Calculated properties

| Crystal | Space group | Theory | Result |
|---|---|---|---|
| orthorhombic Ba₄Au₃Br | Cmmm | r2SCAN meta-GGA | reflectivity (450 nm) 5 %; reflectivity (550 nm) 51 %; reflectivity (633 nm) 74 %; reflectivity (650 nm) 74 % |
| tetragonal ScTaAl | P4/nmm | r2SCAN meta-GGA | principal EFG component V_zz at the Sc site -2.48 ×10²¹ V/m²; η_Q(Sc) 0.00; abs(C_Q) for Sc 13.2 MHz; highest-frequency Sc NQR line 2.83 MHz; principal EFG component V_zz at the Ta site -2.87 ×10²¹ V/m²; η_Q(Ta) 0.00 |